Simulation summary

Ca7Mg(O2)8 [P1], (01-1) surface by DFT (PBEsol) -> surface energy γ 0.63 J/m²
cubic Al<sub>2</sub>Lu<sub>6</sub>C(100) [No. 225] by r²SCAN+rVV10 -> surface energy γ 1.40 J/m²
cubic Ca<sub>3</sub>AsN(110) by r2SCAN meta-GGA -> surface energy γ 0.91 J/m²
monoclinic Sc<sub>5</sub>O<sub>7</sub>(001) [No. 12] by r2SCAN meta-GGA -> surface energy γ 1.29 J/m²
cubic AuTi<sub>3</sub>N(100) [No. 221] by r2SCAN meta-GGA -> surface energy γ 2.13 J/m²
triclinic CrCa<sub>16</sub>Si<sub>7</sub>O<sub>32</sub>(010) [No. 1] by r2SCAN meta-GGA -> surface energy γ 0.98 J/m²
hexagonal Pd<sub>3</sub>NaB(0001) [No. 191] by r2SCAN meta-GGA -> surface energy γ 1.09 J/m²
YCu2Ga3 [C2/m], (010) surface by r²SCAN+rVV10 -> surface energy γ 1.52 J/m²
Hf3Tl [I4/mmm], (001) surface by r2SCAN meta-GGA -> surface energy γ 1.73 J/m²
tetragonal SnCa<sub>2</sub>Ge<sub>2</sub>(110) [No. 127], differently terminated by r2SCAN meta-GGA -> surface energy γ 0.69 J/m²
monoclinic Ga<sub>5</sub>Fe<sub>6</sub>(20-1) [No. 12] by r2SCAN meta-GGA -> surface energy γ 1.69 J/m²
monoclinic Nb<sub>2</sub>Ti<sub>3</sub>C<sub>4</sub>(40-1) [No. 12] by r2SCAN meta-GGA -> surface energy γ 2.13 J/m²
monoclinic TaS<sub>5</sub>(011) [No. 11] by r²SCAN+D4 (remark: perhaps lowered by a distortion) -> surface energy γ 0.17 J/m²
monoclinic In<sub>2</sub>GeSe<sub>4</sub>(201) [No. 12] by r²SCAN+rVV10 -> surface energy γ 0.32 J/m²
ZrAl8C7 [R-3m], (0001) surface by r2SCAN meta-GGA -> surface energy γ 1.20 J/m²
LiGdZn2Ge2(01-11) surface [P-3m1, trigonal] by r2SCAN meta-GGA -> surface energy γ 0.79 J/m²